ordered Mg0.5Cd0.5Te (P-4m2), (100) face, against: CdTe; band alignment (HSE06, as a correction to r²SCAN+rVV10); E_CBM − E_CBM(CdTe) at the HSE06 level 0.41 eV; hole barrier height Φ_h from CdTe (HSE06) 0.34 eV; HSE06 limiting barrier height for carriers from CdTe 0.34 eV
Ba5 Ir4 Mg1 O18 (P1); HSE06 hybrid DFT; computed minimum direct band gap 2.20 eV
B3 Co2 Ta1 (Pnma); r2SCAN meta-GGA; bulk modulus K 291 GPa
NOClF4 (I4cm); HSE06 hybrid DFT; computed electronic band gap 3.9 eV